Calculated properties

Within HSE06 hybrid DFT, CuBe2InSe4 in I-42m is found to have a net magnetization of 0.0 μB per atom.